DFT results

## Ca3GeSe4 (Pmn21)
r²SCAN+rVV10 results
mean electron effective mass: 0.29 m_e

## GaTeI (P-3m1, trigonal)
r²SCAN+D4 results
formation energy: -0.47 eV/atom

## InGa2Se3 (C2/m, monoclinic)
r²SCAN+rVV10 results
calculated band gap: 0.99 eV

## diyttrium carbide (Fd-3m, cubic)
r²SCAN+rVV10 results
share of sunlight that a flat surface absorbs: 62 %
plasmonic quality −ε1/ε2 at 633 nm: 0.00
reflectance at 633 nm: 36 %
transmittance of daylight through a film 10 nm thick: 36 %
contrast of the reflectance between polarisations at 633 nm: 0 points
mean ε2 of the transitions between bands from 800 to 2500 nm: 13.0

## sodium hexafluoroyttrate (Pc, monoclinic)
HSE06 results
calculated band gap: 8.89 eV

## Li4(CN2)S (P4/mmm)
r²SCAN+rVV10 results
hole mass in the heaviest direction: 1.18 mₑ
holes' distance to the next band at their edge: 0.00 eV
electrons' least distance to the next band, among the states near their edge: 2.49 eV
least vertical distance from the holes' band to the next, near its edge: 0.00 eV

## CsSnSb (P212121, orthorhombic)
r²SCAN+rVV10 results
calculated band gap: 1.52 eV

## Pd2AgH2 (P-3m1, trigonal)
r2SCAN results
volume: 11.0 Å³/atom